[r2SCAN] NiSi (Pnma), indium diffusion via vacancies, at a Si lattice site with a paired Si vacancy, cell axes ordered b < a < c (remark: this method missed its lab check; an upper bound): activation energy for diffusion with a frozen-in vacancy concentration = 1.29 eV
[HSE06 on r2SCAN geometries] amorphous oxide with a metal composition of In:Ga:Zn = 4:2:3, Ga atom (bonded to 4 O; to 5 O without the defect; 3.07 Å from the defect) at interstitial H (charge -1; as H on metal; nearest metals In at 1.7 Å, In at 2.1 Å, Zn at 2.9 Å, Ga at 3.0 Å and In at 3.1 Å) (remark: such values missed their lab check; a learned potential made the glass; usually not the lowest form at this charge): C_Q(⁷¹Ga) = -19.9 MHz
[a mean-field microkinetic model on r2SCAN+rVV10//rev-vdW-DF2 (worse than guessing on published processes)] thermal ALD of CuAl2 on Al-terminated θ-CuAl2(001) from Cu(acac)2, then Al(CH3)3, then H2, doses: 10 Pa for 2 s then 100 Pa for 10 s then 100 Pa for 10 s, with 5 s purges, acac: acetylacetonate (remark: this model missed its lab check; the precursor already loosens a ligand as it lands; the model has no sink for the precursor's carbon, so any that stays limits growth; saturation is unsure, as dense layers rebuild the surface; the cycles deposit an excess of the co-reactant's metal, off the film's composition, with solid Al2O3 favoured; the co-reactant alone keeps depositing its own metal): net growth per cycle of aluminum at a deposition temperature of 400 °C = 69 atoms/nm², net growth per cycle of copper at a deposition temperature of 400 °C = 0.17 atoms/nm²
[r2SCAN-D4//ωB97X-D3(BJ)] gaseous Rh(NH2)2⁻, triplet, anion of: diamidorhodium (remark: the singlet is spin-contaminated, so the true gap may differ much; a ground state's spin is unsure): ΔE_elec(singlet − triplet) = -0.02 eV
[ωB97M-V//ωB97X-D3(BJ)] gas-phase dissociation ZnMe2(OMe2)⁺ → ZnMe(OMe2) + CH3⁺ (remark: not checked against measurements): E_diss at 0 K = 5.02 eV
[RPBE] Ir/β-Mo2N(001) (single adatom, clean surface), no chemical reaction with the support (remark: the same calculation in r2SCAN+rVV10 missed its lab check; rests on an intact structure that is metastable against reacting with the surface): single-atom adsorption strength relative to the gas-phase atom (higher = more strongly bound) = 5.66 eV
[ωB97M-V//ωB97X-D3(BJ)] the gas-phase ion-pair formation e⁻ + Mo(CO)5(N2) → Mo(CO)5⁻ + N2⁺ + e⁻ (remark: not checked against measurements; far from the other functionals): thermodynamic threshold energy at 0 K = 14.95 eV
[RPBE//r2SCAN+rVV10] Re(0001) with 8.6 O/nm² on the terrace, etch step *ReO + *O → ReO2(g) (the Re is an adatom, and takes O from the terrace), surface unit cell of 1.05 nm² (remark: not checked against measurements): kinetic barrier = 0.89 eV
[r2SCAN+rVV10] W_6 cluster on the bare TiN(111) surface with Ti as the outermost layer, lowest-energy structure found, unreacted with the surface (remark: this method missed its lab check; a larger cell may hold a lower, longer shape; the program warned about an electronic state; the slab's magnetism may be an artefact): Eb/n relative to isolated adatoms (positive = attractive) = 1.38 eV, adatom detachment energy (one atom, final state an isolated adatom) = 1.89 eV
[optB88-vdW//rev-vdW-DF2] WBr3 adsorbed on Si-terminated t-WSi2(112) (remark: the same calculation in rev-vdW-DF2 missed its lab check on binding energies): Gibbs free energy change on adsorption (harmonic) at 200 °C and 10 Pa = -3.98 eV, Gibbs free energy change on adsorption (harmonic) at 300 °C and 10 Pa = -3.69 eV, Gibbs free energy change on adsorption (harmonic) at 400 °C and 10 Pa = -3.40 eV
[ωB97M-V//ωB97X-D3(BJ)] dipolar dissociation (DD) channel e⁻ + AlI2 → I⁻ + [AlI]⁺ + e⁻ (gas phase) (remark: not checked against measurements): thermodynamic threshold energy at 0 K = 7.29 eV
[harmonic transition-state theory on optB88-vdW//rev-vdW-DF2] reaction of TiCl4* with H* to form TiCl3* and HCl* on Si-terminated C49-TiSi2(021) (cell with a < c < b) (remark: the same calculation in rev-vdW-DF2 missed its lab check on barriers; the surface itself rearranges; the path may rise further; only an estimate, as no saddle converged): log10 of the reverse reaction rate per site in s⁻¹ at unit coverages and 300 °C = 10.8
[LAK + Boltzmann transport with a constant mean free path] InTaS2 (P63/mmc), r2SCAN structure (remark: the same calculation in r2SCAN missed its lab check; without dispersion, so weakly bound layers or chains may lie too far apart; so anisotropic that a polycrystal's value can lie far from the mean): ordinary Hall coefficient for B ∥ a and ωcτ ≪ 1 at 295 K (RH < 0 for electrons) = 4.41 ×10⁻¹⁰ m³/C, ordinary part of the weak-field Hall coefficient at 295 K for H//c (RH < 0 if electron-like) = -0.608 ×10⁻¹⁰ m³/C, direction-averaged ordinary low-field Hall coefficient RH at 295 K (negative for electrons) = 2.74 ×10⁻¹⁰ m³/C
[transition-state theory on rev-vdW-DF2//r2SCAN+rVV10] α-cristobalite SiO2(101) with 4.9 single silanols per nm², reaction O-WF5* + AlHMe2 → O-WHF4* + AlMe2F (ligand swap with a co-reactant; following O-H* + WF6 → O-WF5* + HF; the grafted W is bonded to one O of the surface), 1.63 nm² cell (remark: not checked against measurements; the products lie above the transition state): log10 of the surface reaction rate constant in s⁻¹, starting from the adsorbed state, at 400 °C = 7.4
[rev-vdW-DF2] AlBrCl3* → AlCl3* + Br* on the Al-terminated Al3Ta(110) surface (remark: this method missed its lab check): transition-state energy relative to the adsorbed reactant = 0.02 eV
[r2SCAN ΔSCF on r2SCAN+rVV10 geometries] clean (110) surface of NiAl, surface Ni atom (bonded to 6 Al and 4 Ni, and to W of the adsorbate; 0.2 Å below the adsorbate-free surface's top heavy atom) beside reacted WCl6 (split into Cl4W (on Al and Ni) and 2 × Cl (on Al and Ni)), surface coverage 1.08 nm⁻² (remark: its lab check passed, but had no case like this; other products may be lower): Ni 2p3/2 core-level binding energy relative to EF (calibrated against one experimental peak) = 853.57 eV, nickel 2p3/2 core-electron binding energy shift (ΔCEBE) from the same level in the substrate = 0.70 eV, initial-state contribution to the Ni 2p3/2 core-level shift relative to the substrate peak = 0.91 eV, relaxation contribution to the Ni 2p3/2 chemical shift with respect to the substrate peak = -0.21 eV